| crystal | symmetry | system | functional | remark | result |
|---|---|---|---|---|---|
| monoclinic Pb₇Se₅Te₂ | No. 12 | In substitutional on Pb (In(Pb)) (site 1 of 4), 1 out of 21 | r2SCAN meta-GGA | - | substitutional energy 0.70 eV |
| Tl2ZnSiTe4 | I-42m | - | r2SCAN meta-GGA | - | formation energy -0.36 eV/atom |
| MgCd4Zn3S8 | Cm | Cu substituting for Cd (site 3 of 4), 25% Cu | PBEsol+DMFT | - | max. long-lived d moment (PM state) 0.010 μB; largest instantaneous d-shell magnetic moment 0.244 μB |
| La5Ru2Zn | Fmmm | neutral Ru vacancy, 32-atom cell | DFT (PBEsol) | doubtful: it relaxed to a cell whose proportions differ from the given one's by over 8% | mean density of states in a window of roughly ±0.4 eV centred on E_F 1.058 states/eV per atom |